Task: estimate the rev-vdW-DF2 result for SeO2 in No. 26 (+0.75% biaxial strain in the (100) plane) (remark: doubtful: it relaxed to a cell whose proportions differ from the given one's by over 8%).
Answer: absorption edge at α = 10 μm⁻¹ 3.813 eV, reflectance (589 nm) 16.40 %, refractive index at a wavelength of 589 nm 2.361, k at 589 nm 0.000, refractive index at a wavelength of 193 nm 1.754 and k at 193 nm 1.573
Measurements on unstrained SeO2 (P42/mbc) find a refractive index of 1.76 (at 589 nm).

Task: estimate the r2SCAN meta-GGA result for Al3BNP3 in No. 8 (+2% biaxial strain in the (010) plane, other dimensions held).
Answer: absorption edge at α = 10 μm⁻¹ 2.744 eV, reflectance (589 nm) 28.13 %, refractive index at a wavelength of 589 nm 3.252, k at 589 nm 0.141, refractive index at a wavelength of 193 nm 2.108 and k at 193 nm 2.651